SevenNet-l3i5 (machine-learned potential) run on RuCoSi2Sb2 in R3m finished: c44 = 34.12 GPa
CHGNet 0.3.0 (machine-learned potential) run on FeNiTi2O6 in R3 finished: c44 = 38.17 GPa, isotropic Poisson ratio (VRH) = 0.352, polycrystalline longitudinal sound velocity = 6.356 km s⁻¹, isotropic aggregate V_S = 3.040 km s⁻¹, elastic Debye temperature θ_D = 463.2 K
MEAM (force field) run on Bh-ordered CoPt finished: c44 = 55.05 GPa, isotropic Poisson ratio (VRH) = 0.363, polycrystalline longitudinal sound velocity = 4.699 km s⁻¹, isotropic aggregate V_S = 2.178 km s⁻¹, elastic Debye temperature θ_D = 305.7 K
PET-OMat-S (machine-learned potential) run on CdSiAs2 in R3m finished: c44 = 22.31 GPa, isotropic Poisson ratio (VRH) = 0.370, polycrystalline longitudinal sound velocity = 3.860 km s⁻¹, isotropic aggregate V_S = 1.753 km s⁻¹, elastic Debye temperature θ_D = 199.3 K
PET-MAD-S 1.6 (machine-learned potential) run on TaNbWC3 in I4mm finished: c44 = 78.56 GPa, isotropic Poisson ratio (VRH) = 0.299, polycrystalline longitudinal sound velocity = 5.983 km s⁻¹, isotropic aggregate V_S = 3.204 km s⁻¹, elastic Debye temperature θ_D = 480.2 K
MACE-MPA-0 (machine-learned potential) run on Cs3TaO8 in I-42m finished: c44 = 12.72 GPa, isotropic Poisson ratio (VRH) = 0.318, polycrystalline longitudinal sound velocity = 3.224 km s⁻¹, isotropic aggregate V_S = 1.664 km s⁻¹, elastic Debye temperature θ_D = 204.4 K
DFT-PBEsol run on Al3As2Sb in I-4m2 finished: c44 = 44.71 GPa
MACE-MPA-0 (machine-learned potential) run on CuFeSe2 in P3m1 finished: c44 = 11.93 GPa, isotropic Poisson ratio (VRH) = 0.404, polycrystalline longitudinal sound velocity = 3.605 km s⁻¹, isotropic aggregate V_S = 1.445 km s⁻¹, elastic Debye temperature θ_D = 175.5 K
PET-OMAD-S (machine-learned potential) run on TiAlC2 in R-3m finished: c44 = 89.44 GPa, isotropic Poisson ratio (VRH) = 0.318, polycrystalline longitudinal sound velocity = 9.698 km s⁻¹, isotropic aggregate V_S = 5.006 km s⁻¹, elastic Debye temperature θ_D = 780.5 K
PBE+D3(BJ) run on TaNbSe2Te2 in P-6m2 finished: c44 = 10.70 GPa, isotropic Poisson ratio (VRH) = 0.324
PET-OMat-S (machine-learned potential) run on Co2Sb in P4/nmm finished: c44 = 35.86 GPa
PET-OMat-S (machine-learned potential) run on Fe7CoNi6 in P4/mmm finished: c44 = 112.5 GPa, isotropic Poisson ratio (VRH) = 0.298